{"compound": "gaseous SnH3F", "system": "name: fluorotrihydridotin", "method": "ωB97X-D3(BJ)", "Hirshfeld charge on Sn [e]": 0.54, "partial charge per H atom (Hirshfeld) [e]": -0.07, "Hirshfeld charge on F [e]": -0.32}
{"compound": "gaseous SnF2(OH)2", "system": "name: difluorodihydroxotin", "method": "ωB97X-D3(BJ)", "Hirshfeld charge on Sn [e]": 0.89, "partial charge per F atom (Hirshfeld) [e]": -0.28, "Hirshfeld (stockholder) charge on each hydroxo group [e]": -0.16}
{"compound": "gaseous SnMe4", "system": "name: tetramethyltin", "method": "ωB97X-D3(BJ)", "Hirshfeld charge on Sn [e]": 0.52, "charge per CH3 ligand (Hirshfeld) [e]": -0.13}
{"compound": "gaseous SnCl2(NMe2)2", "system": "name: dichlorobis(dimethylamido)tin", "method": "ωB97X-D3(BJ)", "Hirshfeld charge on Sn [e]": 0.61, "partial charge per Cl atom (Hirshfeld) [e]": -0.20, "net Hirshfeld charge of each dimethylamido group [e]": -0.10}
{"compound": "gaseous SnCl2(OMe)⁻", "system": "singlet, anion of: dichloro(methoxo)tin", "method": "ωB97X-D3(BJ)", "Hirshfeld charge on Sn [e]": 0.21, "partial charge per Cl atom (Hirshfeld) [e]": -0.40, "q_Hirshfeld(OMe) [e]": -0.41}
{"compound": "gaseous SnCl3⁺", "system": "singlet, cation of: tin trichloride", "method": "ωB97X-D3(BJ)", "Hirshfeld charge on Sn [e]": 0.88, "partial charge per Cl atom (Hirshfeld) [e]": 0.04}
{"compound": "gaseous SnCl2(NH2)⁺", "system": "singlet, cation of: amidodichlorotin", "method": "ωB97X-D3(BJ)", "Hirshfeld charge on Sn [e]": 0.90, "partial charge per Cl atom (Hirshfeld) [e]": 0.01, "Hirshfeld charge of the amido ligand [e]": 0.07}
{"compound": "gaseous SnCl3(OMe)", "system": "name: trichloro(methoxo)tin", "method": "ωB97X-D3(BJ)", "Hirshfeld charge on Sn [e]": 0.63, "least positive Hirshfeld partial charge among the chlorine atoms [e]": -0.15, "max. Hirshfeld charge on one Cl atom [e]": -0.14, "q_Hirshfeld(OMe) [e]": -0.18}
{"compound": "gaseous SnMe3(NSi2H6)⁺", "system": "doublet, cation of: (disilylamido)trimethyltin", "method": "ωB97X-D3(BJ)", "Hirshfeld charge on Sn [e]": 0.63, "charge per CH3 ligand (Hirshfeld) [e]": -0.02, "Hirshfeld charge on the disilylamido ligand [e]": 0.42, "integrated spin density on the Sn atom (Hirshfeld partitioning)": 0.02, "Hirshfeld spin on each CH₃ ligand": 0, "Hirshfeld spin population on the disilylamido ligand": 0.94}
{"compound": "gaseous SnH2(py)⁻", "system": "doublet, anion of: dihydrido(pyridine)tin", "method": "ωB97X-D3(BJ)", "Hirshfeld charge on Sn [e]": -0.08, "stockholder (Hirshfeld) charge on each H atom attached solely to the central Sn [e]": -0.18, "Hirshfeld charge on the pyridine ligand [e]": -0.56, "integrated spin density on the Sn atom (Hirshfeld partitioning)": 0.01, "Hirshfeld atomic spin population of each lone hydrogen atom on the central tin": 0, "Hirshfeld spin population on the pyridine ligand": 0.98}
{"compound": "gaseous Sn(OH)(OiPr)⁻", "system": "doublet, anion of: hydroxo(isopropoxo)tin", "method": "ωB97X-D3(BJ)", "Hirshfeld charge on Sn [e]": -0.13, "Hirshfeld charge of the hydroxo ligand [e]": -0.37, "sum of Hirshfeld atomic charges over the isopropoxido ligand [e]": -0.49, "integrated spin density on the Sn atom (Hirshfeld partitioning)": 0.87, "Hirshfeld spin population on the hydroxo ligand": 0.06, "Hirshfeld spin population on the isopropoxide ligand": 0.07}
{"compound": "gaseous SnCl(OMe)⁻", "system": "doublet, anion of: chloro(methoxo)tin", "method": "ωB97X-D3(BJ)", "Hirshfeld charge on Sn [e]": -0.12, "Hirshfeld charge on Cl [e]": -0.43, "q_Hirshfeld(OMe) [e]": -0.45, "integrated spin density on the Sn atom (Hirshfeld partitioning)": 0.88, "integrated spin density on the Cl atom (Hirshfeld partitioning)": 0.05, "Hirshfeld spin on the OMe ligand": 0.07}